Simulation summary

According to LAK on r²SCAN geometries, ZnSe:Al (F-43m, [Al] = 1.4×10²¹ cm⁻³, 6.25% of the Zn sublattice) (periodic array of neutral dopants, at the undoped r2SCAN lattice, no spin-orbit coupling) (remark: not checked against measurements; the sampled k-points may miss some valleys) has an electron Fermi energy referenced to the conduction band edge of 1.201 eV.